First-principles data

Q: What does r²SCAN+rVV10 give for a SnS/WTeS heterobilayer?
A: The binding energy is 19.5 meV/Å², the spacing is 3.27 Å and the interface dipole is -0.150 eV.